First-principles data

| Compound | Case | Theory | Remark | Substitution energy [eV] |
|---|---|---|---|---|
| cubic BaMoO3 | tin substituting for molybdenum (SnMo), on 1 of 8 sublattice sites | DFT-r2SCAN | doubtful | 1.71 |